We ran r2SCAN meta-GGA on a neutral N vacancy in InGa2N3 (space group Cmc21) and found that its ΔM$_{tot}$ per vacancy is 0.00 Bohr magnetons.
When a (01$\bar{1}$2) slab of rhombohedral Ca$_4$Al$_{15}$ (space group R$\bar{3}$m) is calculated with r2SCAN meta-GGA, the electron work function is 3.5 eV.
When CoAl2 (space group Fd-3m) is calculated with revTPSS, the volumetric mass density is 4.81 g cm⁻³ and the Fermi-level density of states is 0.49 per eV per atom.
When a magnesium self-interstitial in orthorhombic Mg$_2$GaSbN$_4$ (space group Pmn2$_1$) is calculated with the study of a defect (r2SCAN, against HSE06's band edges), the ΔE$_f$ of the defect at midgap under optimal growth conditions for its formation is 1.85 eV and the interstitial E$_f$ at E$_F$ = E$_g$/2 (elemental chemical potential) is 0.36 eV.